## hafnium silicate (HfSiO4) (space group I4_1/amd), Bi on the Hf site (Bi_Hf), μ_tot(q = +1) = 0 μB, μ_tot(q = 0) = 1 μB
r²SCAN + one-dimensional multiphonon theory with HSE06 coupling results
remark: other routes probably dominate; depends on where the coupling is taken; such values missed their lab check badly, and real capture can be far faster
direct NMP hole capture cross section, 300 K, charge state 0: 2.7e-18 cm²

## rhombohedral LaAlO3 (space group R-3c), vacancy of Al, net spin 1 μB at charge 0 and 0 μB at charge -1
HSE06 results
remark: the same atoms are lower as another defect; one charge is never the lowest (negative U); such values missed their lab check
effective phonon energy ħΩ in charge state 0, along the 0/-1 configuration coordinate: 21 meV
relaxation energy in charge state -1, from the equilibrium geometry of charge state 0: 1.59 eV
S (q = -1, from the q = 0 geometry): 49
effective phonon energy ħΩ in charge state -1, along the 0/-1 configuration coordinate: 28 meV
emission linewidth at 0 K for electron capture by the 0 charge state: 0.51 eV

## amorphous In-Ga oxide (In:Ga = 1:1), O atom (bonded to 2 In and 1 Ga; to 3 In and 1 Ga without the defect; 3.85 Å from the defect) at interstitial H (charge -1; as H on metal; nearest metals Ga at 1.6 Å, In at 2.0 Å, Ga at 2.7 Å, In at 2.7 Å and Ga at 3.3 Å)
r²SCAN results
remark: such values missed their lab check; a learned potential made the glass; usually not the lowest form at this charge
oxygen-17 quadrupolar coupling C_Q: 4.63 MHz
electric-field-gradient (EFG) asymmetry η: 0.14

## the reaction OH* → H* + O* on Al-terminated Ni2Al3(10-11)
optB88-vdW//rev-vdW-DF2 results
remark: the same calculation in rev-vdW-DF2 missed its lab check
E_a from the adsorbed reactant: 0.82 eV

## a free-standing (100) film of 8 cation layers cut from anatase (I41/amd) TiO2, 2×1 cell, with 4 NH3 taken up on each face per 72 Å² cell
one-shot HSE06 on r²SCAN+rVV10 orbitals and geometries results
remark: not checked against measurements
surface energy σ (mean of both faces, relative to the crystal and free NH3 at 0 K): 0.1 J/m²
reaction energy per NH3 taken up by the bare film (negative if exothermic): -0.609 eV

## amorphous In-Ga-Zn oxide (In:Ga:Zn = 4:2:3), O atom (bonded to 1 Ga and 2 Zn; 3.26 Å from the defect) at an O vacancy (charge 0; the missing O was bonded to 2 In and 1 Zn; nearest metals In at 1.8 Å, Zn at 2.0 Å, In at 2.1 Å, In at 3.5 Å and Ga at 3.5 Å)
r²SCAN results
remark: such values missed their lab check; a learned potential made the glass
oxygen-17 quadrupolar coupling C_Q: 4.29 MHz
electric-field-gradient (EFG) asymmetry η: 0.31

## amorphous In-Ga oxide (In:Ga = 3:1), In atom (bonded to 5 O and 1 H; to 5 O without the defect; 2.03 Å from the defect) at interstitial H (charge -1; as H on metal; nearest metals In at 1.9 Å, In at 2.0 Å, Ga at 2.7 Å, In at 3.2 Å and In at 3.2 Å)
HSE06 on r²SCAN geometries results
remark: such values missed their lab check, which had only other elements; a learned potential made the glass; usually not the lowest form at this charge; includes a lasting rearrangement of the glass
quadrupole coupling constant C_Q of ¹¹⁵In: -266 MHz

## Ru(0001)-(2×2) with 0.25 ML of O in hcp sites, Cl atom (bonded to Nb, and to 2 Ru of the surface) of intact adsorbed NbCl5, coverage 0.99 × 10¹⁴ cm⁻²
r²SCAN ΔSCF on r²SCAN+rVV10 geometries results
remark: its lab check passed, but had no case like this
E_B(Cl 2p3/2) (E_F = 0, calibrated to one experimental line): 198.72 eV

## cubic Y2O3 (space group Ia-3), Sn on Y's site, on the Y site with 6 O neighbours at a mean 2.28 Å, net spin 0 μB at charge +1 and 1 μB at charge 0
HSE06 results
remark: one charge is never the lowest (negative U); such energies were too low in their lab check
vertical electron photoionization energy of the defect in charge state 0: 2.76 eV

## O2 on the (001) face of Al/Cu-terminated η2-CuAl in the b < c < a setting
RPBE//rev-vdW-DF2 results
remark: the same calculation in rev-vdW-DF2 missed its lab check on binding energies; some starts fell apart, so it may be short-lived
Gibbs free energy change on adsorption (harmonic) at 200 °C and 10 Pa: -1.62 eV
Gibbs free energy change on adsorption (harmonic) at 300 °C and 10 Pa: -1.38 eV
Gibbs free energy change on adsorption (harmonic) at 400 °C and 10 Pa: -1.14 eV

## CHOH adsorbed on Ir(111) precovered with 3.1 acac per nm², 1.61 nm² cell, acac: acetylacetonate
optB88-vdW//rev-vdW-DF2 results
remark: the same calculation in rev-vdW-DF2 missed its lab check on clean surfaces; the layer rearranges into a lower form than its reference; the layer has a lower arrangement that the search missed; the search may have missed a lower arrangement of the layer; the clean surface's cell may differ in width
adsorption energy difference from the bare surface (positive if weaker): 0.91 eV

## elementary step SiH3SiH2SiH2* → SiH3SiH2* + SiH2* on CoSi2(110) with mixed Co/Si termination
rev-vdW-DF2 results
remark: not checked against measurements; a bond is so stretched that an adsorbate may be little more than its pieces
reaction energy relative to isolated adsorbed species, without coadsorbate interactions: -0.45 eV

## monoclinic hafnia (space group P2_1/c), Lu-Ta pair (Lu_Hf–Ta_Hf), energetically preferred configuration in each charge state
HSEsol results
remark: the supercell may bias an open shell's anisotropy; not checked against measurements
biaxial strain coefficient of the formation energy ((001) plane, tensile strain positive) in charge state +1, Fermi energy at the valence-band maximum: -27 meV/%
dE_f/dε (uniaxial stress ∥ [100], tensile ε > 0, q = +1, E_F = E_VBM): 8 meV/%

## bare β-Ga2O3 (010) surface, surface Ga atom (bonded to 5 O; 1.7 Å below the adsorbate-free surface's top heavy atom) beside reacted AlMe3 (split into C2H6Al (on Ga and O) and CH3 (on Ga)), coverage 0.73 × 10¹⁴ cm⁻²
r²SCAN on r²SCAN+rVV10 geometries results
remark: the surface is metastable, as it has a lower form; other products may be lower
Ga Bader charge (ground state): 1.94 e
QTAIM charge of Ga in the presence of the core hole, including the hole's charge: 2.31 e

## shorted metal-ferroelectric-metal structure of Pca2_1 ZrO2(001) with Mo-terminated MoN(0001) as top and bottom electrodes, single-domain film of 8 cation layers, sharp interfaces, MoN (NiAs structure) strained to the film lattice, P relative to cubic fluorite
PBEsol in Quantum ESPRESSO on r²SCAN+rVV10 geometries results
remark: the same calculation in HSE06 missed its lab check; the electrode is strained by up to 7.6%
electron Schottky barrier height with polarization pointing away from the interface: 0.88 eV
Schottky barrier for electrons Φ_Bn (P toward the contact): 1.76 eV
hole barrier height for polarization directed away from the interface: 2.97 eV
p-type SBH (polarization into the interface): 2.09 eV

## amorphous Ga-Zn-O with Ga:Zn = 1:5, Zn atom (neighbours O at 1.93, 1.97 and 2.04 Å; nearest metal Zn at 2.75 Å; 2.04 Å from the defect) at an O vacancy holding one H (charge 0; as H on metal; the missing O was bonded to 4 Zn; nearest metals Zn at 2.0 Å, Zn at 2.0 Å, Zn at 2.1 Å, Zn at 2.3 Å and Zn at 3.5 Å)
r²SCAN results
remark: not checked against measurements; a learned potential made the glass; it may ionize in a larger cell; the isotropic part lacks core polarization; this form is never the stable one in HSE06
a_iso(⁶⁷Zn): 296 MHz
smallest-magnitude principal component of the zinc-67 hyperfine interaction: 284 MHz
⁶⁷Zn hyperfine tensor eigenvalue of second-largest magnitude: 288 MHz
⁶⁷Zn hyperfine principal value (largest in magnitude): 316 MHz